Calculated properties

RPBE//rev-vdW-DF2 predicts that NH$_{3}$* dissociation into NH$_{2}$* + H* on the Ru(0001) surface at an acac coverage of 2.5 nm⁻² (1.59 nm² cell, acac: acetylacetonate) (remark: not checked against measurements) has an energy change of the surface reaction, each species adsorbed on its own of 0.20 eV. r²SCAN+rVV10//rev-vdW-DF2 predicts that the dissociation step *CHCN → *CH + *CN on the (110) facet of Mo (remark: not checked against measurements) has an energy change of the surface reaction, each species adsorbed on its own of -1.07 eV.